Compound & Space group & Functional & Average volume per atom [Å^3/atom] \\
\hline
ordered LiAl$_{0.5}$Ga$_{0.5}$Te$_{2}$ & I$\bar{4}$, no. 82 & PET-OMat-S (machine-learned potential) & 30.7 \\
ordered Sc$_{0.25}$In$_{0.25}$Ga$_{0.5}$N & P2/m, no. 10 & SevenNet-0 (machine-learned potential) & 11.2 \\